Computed values

crystal & space group & system & theory & remark & result \\
\hline
hexagonal AlGa$_{3}$B$_{4}$N$_{4}$P$_{4}$ & P$\bar{6}$m2, hexagonal & - & PET-OMAD-S+D3(BJ) (machine-learned potential) & - & lowest optical phonon at the zone centre (negative if imaginary) 70.39 cm⁻¹ \\
hexagonal LaH$_{2}$F & P6/mmm, hexagonal & - & PW91 & doubtful & hole mass (harmonic mean over directions) 0.388 m_e \\
spinel ZnGa$_{2}$O$_{4}$ & - & - & PBEsol & - & volume 10.6 Å³/atom \\
tetragonal NbOCl$_{3}$ & P$\bar{4}$2$_{1}$m, tetragonal & +3.6% uniaxial strain along [100] & rev-vdW-DF2 & doubtful: the result may have an error that comes from the set-up or the analysis & mean electron mass 4.49 m_e \\
LiPtF6 & R-3 & +1% uniaxial strain along [0001], other dimensions held & PBE & - & mean distance to the nearest neighbour 1.940 Å; shortest distance from Li to its first shell of neighbours 2.053 Å; longest distance from Li to its first shell of neighbours 2.053 Å \\
GeSb$_{2}$Se$_{4}$ & - & two-dimensional (2D) nanosheet & vdW-DF-cx & doubtful & electron affinity 4.73 eV \\
orthorhombic Sc$_{3}$Ta$_{3}$Al$_{2}$N$_{2}$ & Amm2, orthorhombic & +2% uniaxial strain along [100] & MACE-MPA-0 (machine-learned potential) & - & volume 16.0 Å³/atom \\
InTe & P-6m2 & - & revPBE+D3 & - & shear modulus (Hill average) 16.10 GPa; Young's modulus (Hill average) 41.51 GPa; elastic constant C11 59.41 GPa; elastic constant C12 24.86 GPa; elastic constant C13 20.43 GPa; elastic constant C33 47.72 GPa \\